First-principles data

compound, space group, case, method, remark, result
F_O defect in a-In-Zn-O (In/Zn = 1/1), -, "at an O site originally bonded to Zn at 1.86 Å, Zn at 1.88 Å, In at 2.07 Å, Fermi level at the conduction band minimum, against ½F2 and ½O2", HISS, a learned potential made the glass; not checked against measurements; one site in one model, formation energy in charge state +1 -0.53 eV; formation energy in charge state -1 0.16 eV
substitutional Br at the Al site 4.2 Å below the Al/Ru-terminated RuAl(110) surface, -, -, rev-vdW-DF2, this method missed its lab check on pure metals, "substitution energy of Br for Al (Br referenced to gas-phase HBr minus ½ H2, Al to solid Al) 4.27 eV"
amorphous SiO2 surface with an OH density of 4.1 nm⁻², -, "reaction O-H* + Ru(EtCp)2 → O-Ru(EtCp)* + EtCpH (Ru(EtCp)2 = bis(ethylcyclopentadienyl)ruthenium) at a full inhibitor layer of acetic acid (bound by AcOH + OH* → C2H3O2* + H2O; 3.4 per nm²), less one molecule per cell,, 1.45 nm² cell", r2SCAN+rVV10, one patch of a glass that a learned potential made; the slab has a lower form, q_Bader of the reacting O atom at the transition state -1.57 e; q_Bader of the reacting H atom at the transition state 0.25 e; q_Bader of the reacting Ru atom at the transition state 0.80 e; q_Bader of the reacting C atom at the transition state -0.13 e
a-In–Ga–Zn–O with cation ratio In:Ga:Zn = 1:2:1, -, "O atom (bonded to 1 Ga and 3 Zn at 1.92 to 2.05 Å), defect-free, quenched sample 1", r2SCAN with semicore states, such values missed their lab check; a learned potential made the glass, C_Q(¹⁷O) 1.37 MHz
amorphous InGaZnO4 of low density (5.24 g/cm³), -, "O atom (bonded to 3 In at 2.06 to 2.13 Å), defect-free, quenched sample 3", LAK on r2SCAN geometries, "such values missed their lab check; a learned potential made the glass; the sign means little, as η is near 1", C_Q(¹⁷O) -4.53 MHz
clean W(110), -, "Cl atom (in ClSi; bonded to Si) of reacted SiCl4 (split into ClSi (on W) and 3 × Cl (on W)), coverage 0.88 per nm²", r2SCAN+rVV10, other products may be lower, Cl–Si bond length 2.05 angstrom; height relative to the topmost heavy atom of the surface before adsorption 3.9 angstrom
single Sc atom on freestanding 1T-ZrS2 monolayer with one S vacancy in the top S layer, -, where it lands from below, r2SCAN+rVV10, this method missed its lab check, height above the mid-plane of the sheet -2.47 angstrom
bixbyite In2O3, -, "chromium replacing indium, in its lowest form at each charge", DD-r2SCAN, not checked against measurements, "defect relaxation volume in charge state +2 at EF = E_VBM -6.9 Å^3; V_rel (q = +2, EF = CBM) 4.5 Å^3"
interstitial fluorine in amorphous indium gallium oxide (In:Ga = 2:1), -, "mean over sites, Fermi level at the conduction band minimum, against ½F2", HISS, a learned potential made the glass; not checked against measurements, formation energy in charge state -1 -3.49 eV
dissociation of adsorbed SiBr3Cl into SiBr3* and Cl* on Si-terminated Mo3Si(110), -, -, RPBE//rev-vdW-DF2, not checked against measurements, "energy change of the surface reaction, each species adsorbed on its own -1.13 eV"
ruthenium interstitial in methylated silica glass (SiCOH) with two methyls per three silicon atoms, -, "charge +2, Fermi level at mid-gap, mean over cells' lowest sites", r2SCAN+rVV10 on r2SCAN geometries, not checked against measurements; the glass is a bond-switching model, solution energy relative to bulk Ru 6.96 eV; dissolution energy with respect to a free Ru atom 0.29 eV
gaseous Y(SH)3, -, name: tris(sulfanyl)yttrium, ωB97X-D3(BJ), -, central atom–ligand distance d(Y–S) 2.533 angstrom; S–Y–S valence angle 120 degrees
Σ3 asymmetric [1-10] tilt GB with boundary planes (441) and (225) in CsCl-type IrAl, -, -, PBEsol, not checked against measurements, GB energy 1.410 J/m^2
"the second transition state in the aqueous cleavage of the Si-O bond of SiH-O at a corner of the cage Si4O6, whose other corners bear H (a cluster model of hydrogen silsesquioxane) by HF with H3O⁺", -, "3 further explicit waters, etchant at 1 mol/L, its parts already together, associative path; at this point: Si-O breaks and 2 H transfers", B3LYP-D4/C-PCM, -, Si-O bond distance (bond to the leaving group) 2.025 angstrom; imaginary frequency (absolute value) 274 cm-1
4H-SiC, "P6_3mc, #186", "boron-fluorine pair (B_C–F_C), 4H polytype, charge +1, spin 1/2, on the quasi-cubic site of C and the quasi-cubic site of C, about C1 symmetry, nucleus: B with 4 Si at 1.87 to 1.96 Å, part of the defect, 4.9 Å from the atom with the most spin", DD-PBE0 on HSE06 geometries, this charge is never the stable one, a_iso(¹¹B) -1.23 MHz; ¹¹B anisotropic hyperfine constant b (A∥ = a + 2b) 1.49 MHz; ¹¹B quadrupolar coupling constant CQ 0.57 MHz; Voronoi spin population of the atom 0.015 electrons
the reaction NO* → N* + O* on Si-terminated NiSi2(111), -, -, RPBE//rev-vdW-DF2, the surface itself rearranges, activation barrier relative to the adsorbed reactant 0.37 eV
gas-phase reaction MoCl5 + Si(OH)(OSiH3)3 → Mo(OH)Cl4 + SiCl(OSiH3)3, -, second reactant: a molecular model of a lone silanol; surface modeled: silica, PW6B95-D3(BJ)//ωB97X-D3(BJ), not checked against measurements, activation enthalpy at 298 K relative to the separated reactants on the doublet surface 30.6 kJ/mol
the reaction RhCl(CO)2* → RhCl(CO)* + CO* on Rh(111) precovered with 23.8 B per nm², -, 1.01 nm² cell, harmonic transition-state theory on r2SCAN+rVV10//rev-vdW-DF2, "the same calculation in rev-vdW-DF2 missed its lab check on clean surfaces' barriers; the surface itself rearranges; an adsorbed state may be short-lived; it may split as it lands; the layer has a lower arrangement that the search missed; the barrier may be too high, as the path starts above the reactants' lowest state; the layer rearranges into a lower form than its reference; the slab's lower magnetic state isn't used; may be too fast, as any rise to the separated fragments isn't counted", log10 k_fwd (s⁻¹) at 200 °C 3.6; log10 k_fwd (s⁻¹) at 300 °C 5.2; log10 k_fwd (s⁻¹) at 400 °C 6.3
Cu2HfIn, "Fm-3m, #225", r2SCAN structure, r2SCAN + spin-orbit coupling + Boltzmann transport with a constant mean free path, not checked against measurements, "Δρ⊥/ρ0 (orbital, averaged over three axes, Bλ = 100 T·nm) 0.22 %; Δρ⊥/ρ0 (orbital, averaged over three axes, Bλ = 1000 T·nm) 11 %; three-axis-averaged longitudinal orbital magnetoresistance at Bλ = 100 T·nm 0.28 %; three-axis-averaged longitudinal orbital magnetoresistance at Bλ = 1000 T·nm 13 %"
Mo(NH2)F6 adsorbed on Mo/N-terminated β-Mo2N(001), -, -, optB88-vdW//rev-vdW-DF2, the same calculation in rev-vdW-DF2 missed its lab check, "formation energy ΔEf with respect to solid molybdenum and gaseous HF, NH3 and H2 -6.56 eV"
amorphous Ga-Zn oxide (Ga:Zn = 1:2), -, "Ga atom (neighbours O at 1.81, 1.81 and 1.92 Å; nearest metal Zn at 2.55 Å; 3.02 Å from the defect) with the most spin in its sphere at an O vacancy holding one H (charge 0; as H on metal; the missing O was bonded to 2 Ga and 1 Zn; nearest metals Zn at 1.6 Å, Ga at 1.8 Å, Zn at 3.0 Å, Ga at 3.0 Å and Zn at 3.4 Å)", LAK on r2SCAN geometries, a learned potential made the glass; this form is never the stable one in HSE06, local s spin magnetization inside the PAW sphere 0.060 electrons; p-orbital spin population in the atom's PAW sphere 0.101 electrons; net spin of d character in the atom's projector augmented-wave sphere 0.018 electrons
single Mo atom adsorbed on a pseudomorphic Co bilayer on Cu(100), -, -, PBEsol, functionals disagree on its spin; the added element's arrangement is assumed, energy change when the adatom swaps with a surface atom -0.503 eV
gas-phase reaction Ti(NEtMe)(OMe)3 → TiH(OMe)3 + MeN=CHMe, -, -, CCSD(T)//PBE0-D3(BJ), not checked against measurements, reaction enthalpy at 298 K 170.9 kJ/mol
tetragonal (P42/nmc) Hf0.5Zr0.5O2 with N on 3.12% of the anion sites and compensating vacancies on 1.56% of the O sites, -, "stress-free, one quasi-random Hf16Zr16O61N2 cell", HSE06, not checked against measurements, "shortest axis of the pseudocubic unit cell 5.074 angstrom; pseudocubic lattice parameter bpc, with apc ≤ bpc ≤ cpc 5.080 angstrom; length of the longest pseudocubic cell edge 5.177 angstrom"